Computed values

Calculations on the initial uptake of Mo(CO)6 with no inhibitor on bare molybdenum(110) versus amorphous InGaZnO4, OH coverage 6.9 nm⁻² (precursor pressure at the surface 10 Pa) with transition-state theory on optB88-vdW//r2SCAN+rVV10 (no better than guessing on published processes) (remark: r2SCAN+rVV10 missed its lab check on sticking probabilities; first steps on ideal surfaces, not a film's selectivity; one patch of a glass that a learned potential made; the slab has a lower form; this approach missed its lab check on selectivity; uptake on Mo(110) may be too high) yield a log10 uptake rate on Mo(110) minus log10 uptake rate on InGaZnO4 at 150 °C of 7.9, a log10 uptake rate on Mo(110) minus log10 uptake rate on InGaZnO4 at 250 °C of 7.2 and a log10 uptake rate on Mo(110) minus log10 uptake rate on InGaZnO4 at 350 °C of 6.7.